Simulation summary

| Formula | Space group | System | Theory | Remark | Result |
|---|---|---|---|---|---|
| amorphous InGaZnO4 | - | In atom (neighbours O at 2.06, 2.08, 2.16, 2.28 and 2.38 Å; H at 2.35 Å; nearest metal Zn at 3.18 Å; 2.35 Å from the defect) at interstitial H (charge 0; as H on metal; nearest metals Zn at 1.7 Å, Zn at 1.8 Å, In at 2.4 Å, Zn at 2.5 Å and In at 3.2 Å) | r²SCAN | a learned potential made the glass; this form is never the stable one in HSE06 | s contribution to the local spin moment in the PAW sphere -0.004 electrons; l = 1 projected spin population in the atom's PAW augmentation sphere -0.005 electrons; n_d↑ − n_d↓ in the atom's PAW sphere 0.000 electrons |
| amorphous HfO2 with 6.7 OH per nm² | - | reaction O-H* + Hf(NMe2)4 → O-Hf(NMe2)3* + HNMe2 (Hf(NMe2)4 = tetrakis(dimethylamido)hafnium) at a full inhibitor layer of chlorotrimethylsilane (bound by SiMe3Cl + H* → SiC3H9* + HCl; 2.5 per nm²), 1.19 nm² cell, gas at 10 Pa | transition-state theory on ωB97M-V//r2SCAN+rVV10 | not checked against measurements; a surface atom is drawn up, over an unknown barrier; from a constrained structure, not a true saddle; one patch of a glass that a learned potential made; the true top may be higher; with estimated vibrations | Arrhenius activation energy of the surface reaction starting from the adsorbed state at 250 °C 1.70 eV; log10(k/s⁻¹) from the adsorbed state at 250 °C -6.5; log10 of the backward rate constant (s⁻¹) at 250 °C 3.0; decadic logarithm of the reaction probability per incident molecule at 250 °C -16.4 |
| quartz (SiO2) | P3_221 | Nb_Si center, net spin 1 μB at charge 0 and 2 μB at charge -1 | r²SCAN | such values missed their lab check | Franck–Condon relaxation energy in charge state 0 after a vertical transition from charge state -1 1.30 eV; Huang–Rhys factor for lattice relaxation after the charge-state change -1 → 0, evaluated in charge state 0 34; effective mode energy in charge state 0, one-dimensional 0/-1 configuration coordinate 31 meV; effective mode energy in charge state -1, one-dimensional 0/-1 configuration coordinate 32 meV; full width at half maximum of the emission band at 0 K for hole capture at charge -1 0.62 eV |
| Cl at the (10-12)[1-210] symmetric tilt grain boundary in hcp Ru | - | one solute atom per 0.69 nm² | GGA-PBEsol | only its sign in r2SCAN was checked against measurements | Rice-Wang embrittlement energy per solute atom, signed negative for embrittlers and positive for cohesion enhancers, solute at its lowest-energy site on either fracture surface -5.20 eV |
| Si(100)-(2×1) with the dangling bond of every dimer atom saturated by one H | - | O atom (in H2O, which has no bond to the surface; bonded to 2 H; donating an H bond to O) of reacted H2O2 (split into O (on Si) and H2O (with no bond to the surface)), coverage 0.85 per nm² | r2SCAN ΔSCF on r2SCAN+rVV10 geometries | other products may be lower | oxygen 1s ionisation energy referred to the adsorbate-free surface's vacuum level after calibration against a single measured line 537.71 eV |
| amorphous Si3N4 with surface densities of 4.3 NH2 and 4.3 NH per nm² | - | reaction N-H* + Zr(NMe2)4 → N-Zr(NMe2)3* + HNMe2 (Zr(NMe2)4 = tetrakis(dimethylamido)zirconium), 1.16 nm² cell | rev-vdW-DF2//r2SCAN+rVV10 | not checked against measurements; includes a surface proton's move; its edge-sharing tetrahedra may be unusually reactive; one patch of a glass that a learned potential made; the slab has a lower form | adsorbed-product state energy with respect to the isolated reactants -0.79 eV; overall reaction energy, separated reactants to separated products -0.27 eV; net reaction energy with reactants and products at infinite separation and the surface annealed -0.92 eV; energy required to desorb the gaseous product 0.53 eV |
| CCCC* → 2 C2* on Mo(321) | - | - | optB88-vdW//rev-vdW-DF2 | the same calculation in rev-vdW-DF2 missed its lab check | reaction barrier measured from the adsorbed reactant 0.20 eV |
| bare Al(111) | - | surface Al atom (bonded to 9 Al, and to Cl of the adsorbate; 0.2 Å above the adsorbate-free surface's top heavy atom) beside reacted SiH2Cl2 (split into ClH2Si (on Al) and Cl (on Al)), coverage 0.91 per nm² | RPBE ΔSCF on r2SCAN+rVV10 geometries | its lab check passed, but had no case like this; other products may be lower | Al 2p3/2 BE (vs. E_F, one-point calibration to experiment) 73.04 eV; E_B(Al 2p3/2) − E_B(substrate Al 2p3/2) 0.39 eV |
| gas-phase dissociative ionization e⁻ + Re(NMe2) → Re + NMe2⁺ + 2 e⁻ | - | - | ωB97M-V//ωB97X-D3(BJ) | not checked against measurements; a ground state's spin is unsure; the ion is taken intact, though it has a lower isomer | 0 K thermochemical limit for the reaction 10.99 eV |
| 4H-SiC | P63mc | Sr on Si's site, 4H polytype, quasi-cubic (k) Si site, charge -2, no free-carrier scattering, 1e20 defects/cm³, averaged over directions | HSE06 (partly with r2SCAN force constants) + T-matrix and Boltzmann transport | the same calculation in r2SCAN missed its lab check on dopants that give free carriers; may not be converged in the phonon mesh; from a small supercell, whose images affect the defect strongly | κ_L (300 K, defect mass perturbation only) 214 W/m·K |